hexagonal NaSrAs (space group #189) was studied in r2SCAN meta-GGA, where its bulk modulus B equals 37 GPa. rhombohedral GeSi7 (space group #160) was studied in r2SCAN meta-GGA, where its net magnetization equals 0.00 μB/atom. Within r2SCAN meta-GGA, the (11-23) surface of CoMnN2 (space group R-3m) is found to have an E_vac − E_F of 5.19 eV. Mg2Ni2H5 (space group P4/mmm) was studied in DFT (PBEsol), where its shear modulus of elasticity equals 31 GPa and its Young's modulus equals 85 GPa. trigonal Mg3ZrCu8 (space group #156) was studied in r2SCAN meta-GGA, where its formation energy per atom equals -0.14 eV/atom. Within r2SCAN meta-GGA, monoclinic Li2SnTe3 (space group #9) is found to have a formation energy per atom of -0.69 eV/atom. Within diffusion Monte Carlo on cohesion (with LDA's fixed nodes, against r2SCAN+rVV10), rocksalt calcia (space group #225) is found to have a ΔE_coh (DMC − DFT) of -0.29 eV/atom. Within HSE06 hybrid DFT, orthorhombic Pd3Pb2Te2 (space group #59) is found to have a theoretical E_g of 0.00 eV. monoclinic BaV10O17 (space group #15) was studied in r2SCAN+U (remark: the magnetic order is undecided), where its max. atomic moment equals 1.48 Bohr magnetons, its saturation magnetisation μ_0M_s equals 0.38 T and its magnetic energy difference ΔE = E_other − E_FM (lowest-energy other order) equals -19 meV per magnetic atom. Na4B2O5 (space group C2/c) was studied in r2SCAN meta-GGA, where its ρ equals 2.61 g/cm³, its decomposition energy (negative if stable) equals -14 meV per atom and its cohesive energy per atom equals 5.07 eV/atom. Within r2SCAN meta-GGA, Ta2AlC MAX phase is found to have a r2SCAN logarithmically averaged phonon energy ħω_log of 22.1 meV and a λ_ep⟨(ħω)²⟩ with the r²SCAN functional of 433 meV². Within r2SCAN meta-GGA, orthorhombic SmCrS3 (space group #62) is found to have a formation energy per atom of -1.73 eV/atom. monoclinic CuV4O11 (space group #8) was studied in HSE06 hybrid DFT, where its V/N equals 12.0 Å³/atom. Within r2SCAN meta-GGA, monoclinic Cs2BeO2(011) surface (space group #14) is found to have a valence band maximum below the vacuum level of 2.50 eV. orthorhombic bismuth orthotantalate was studied in r2SCAN meta-GGA, where its theoretical E_g equals 3.54 eV. Experimentally, BiTaO4 (phase not stated) has a band gap of 2.7 eV. hexagonal Y6MnBi2 (space group #189) was studied in r2SCAN meta-GGA, where its ρ equals 6.35 g/cm³, its decomposition energy (negative if stable) equals -52 meV per atom, its cohesive energy per atom equals 4.20 eV/atom and its D(E_F) equals 0.30 per eV per atom.